With DFT-r2SCAN, we obtain for magnesium peroxide [Pa-3] (+3% uniaxial strain along [001], other dimensions held) a lowest ω_opt(Γ) (< 0 if imaginary) of 220.6 1/cm.
With HISS, we obtain for Zr2CaTeO8 [Cmmm] (remark: without LO-TO splitting) a maximum zone-center phonon frequency (no LO-TO splitting) of 850 1/cm.
Calculations on Cd2ZnMgTe4 [Pm] with DFT-r2SCAN yield a mean high-frequency relative permittivity of 6.754 and a n∞ (orientational average) of 2.599.
Experimentally, unstrained ZnS (2H, P63mc) has a band gap of 3.91 eV (2 K, gap at Gamma). With DFT-r2SCAN, we obtain for wurtzite zinc sulphide (-1% biaxial strain in the (10-10) plane) a calculated minimum direct energy gap of 2.830 eV.
With PET-OMat-S (machine-learned potential), we obtain for AlKPH [P63mc] a mean atomic volume of 20.7 Å^3/atom.
With optB88-vdW, we obtain for TiHf2SeS5 [P1] (remark: doubtful: it includes the strain energy of another functional's geometry) a formation energy of -1.71 eV atom⁻¹.
Calculations on ordered ScP0.5Sb0.5 [P4/mmm] with DFT-PBEsol yield a formation energy of -1.14 eV atom⁻¹.
With rVV10, we obtain for TiZr2S2Se4 [C2/m] a calculated bandgap energy of 0.15 eV.